Q: What does B3PW91 give for CsLiZrF6 (P312)?
A: The theoretical band gap Eg is 9.39 eV.

Task: estimate the r²SCAN result for BeZn4Se2Te3 (Cm).
Answer: CBM effective mass 0.14 m_0

Task: estimate the GGA-PBEsol result for CsKBaMnBr6 (P3m1).
Answer: net magnetization 0.50 μ_B/atom

Task: estimate the GGA-PBEsol result for Hf2N2Se (Immm).
Answer: longitudinal sound speed in the polycrystalline material 4.955 km/s, speed of sound (shear waves, polycrystal) 2.649 km/s and Debye temperature (elastic) 342.0 K

Q: What does r²SCAN give for Ba2RuRhGe2 (P-4m2) (remark: doubtful: it relaxed to a cell whose proportions differ from the given one's by over 8%)?
A: The elastic stiffness coefficient c33 is 8.43 GPa, the elastic stiffness coefficient c44 is 5.17 GPa, the Poisson's ratio (Hill) is 0.205, the longitudinal sound speed in the polycrystalline material is 2.659 km/s, the speed of sound (shear waves, polycrystal) is 1.619 km/s and the Debye temperature (elastic) is 172.7 K.

Q: What does r²SCAN give for TaSi (I41md) (in the TaAs lattice)?
A: The average nearest-neighbour interatomic distance is 2.593 Å and the average distance from the Si site to its 6 nearest neighbors is 2.616 Å.

Q: What does DFT-LDA give for Zr3Zn (I4/mmm)?
A: The E_f is -0.16 eV per atom.

Task: estimate the DFT-LDA result for MgCd3SeS3 (R3m).
Answer: average volume per atom 24.1 Å³/atom

Task: estimate the rev-vdW-DF2 result for CdMg2S2Se (R3m) (at 8 GPa).
Answer: average volume per atom 22.5 Å³/atom

Task: estimate the AM05 result for Sr2Sc2O5 (C2/m).
Answer: average volume per atom 14.8 Å³/atom

Task: estimate the r²SCAN result for NaLiHg2I6 (Cm).
Answer: average volume per atom 38.5 Å³/atom

Task: estimate the B1WC result for NaAlS2 (R-3m) (in the AgAlS2 lattice).
Answer: theoretical direct gap Eg,dir 2.826 eV

Task: estimate the HSE result for WMoSiGe3 (Cm) (+0.5% uniaxial strain along [100]).
Answer: near-Fermi-level density of states (DOS, window half-width ≈ 0.2 eV) 0.077 states/eV per atom, strain energy per atom 0.475 meV per atom and σ_uniaxial (tensile > 0) 2.106 GPa

Q: What does SCAN+rVV10 give for Al2Sn4O11 (P-1) (remark: doubtful: it includes the strain energy of another functional's geometry)?
A: The E_f is -2.23 eV per atom.

Q: What does HSE give for TaAlB (Cmcm) (in the MoAlB lattice)?
A: The near-Fermi-level density of states (DOS, window half-width ≈ 0.2 eV) is 0.257 states/eV per atom.

Q: What does SevenNet-l3i5 (machine-learned potential) give for AgPtCuAl (Pmmm) (remark: without LO-TO splitting)?
A: The ω_max(Γ) is 235 cm-1.

Q: What does HSE give for PbSnSSe (R3m)?
A: The theoretical band gap Eg is 0.26 eV.

Task: estimate the r²SCAN result for Ga2Al2B2Sb3P3 (C2).
Answer: E_f -0.09 eV per atom

Task: estimate the GGA-PBEsol result for Ag3HfF7 (Cm).
Answer: theoretical direct gap Eg,dir 1.452 eV

Task: estimate the GGA-PBEsol result for Ge3C (Imm2).
Answer: near-Fermi-level density of states (DOS, window half-width ≈ 0.4 eV) 0.126 states/eV per atom, isotropic shear modulus μ (Hill approximation) 67.40 GPa, Young's modulus E in the Hill approximation 165.6 GPa, maximum zone-centre vibrational frequency of the computational cell 645.4 cm-1, alloy formation energy referenced to the P63/mmc phases of germanium and carbon 399.0 meV per atom and Poisson's ratio (Hill) 0.228

Q: What does evGW0@r²SCAN give for CaAgCl3 (P-31m)?
A: The theoretical direct gap Eg,dir is 5.851 eV.

Task: estimate the r²SCAN result for Y3HfZn4 (P4/mmm).
Answer: E_f -0.33 eV per atom

Task: estimate the HSE result for Ca2AuSb (I4/mmm).
Answer: a 5.328 Å, lattice parameter c 7.492 Å, mass density 6.228 g cm⁻³, average nearest-neighbour interatomic distance 3.257 Å and average bond length from Ca to its 8 closest atoms 3.257 Å

Q: What does PET-OMAD-S (machine-learned potential) give for chalcopyrite ZnGeSb2 (I-42d)?
A: The E_f is 0.02 eV per atom.